Simulation summary

PET-MAD-S 1.6 (machine-learned potential) run on AuCu₃Sn₄ [C2/m], -2.25% isotropic strain within the (001) plane finished: volume = 19.3 Å^3/atom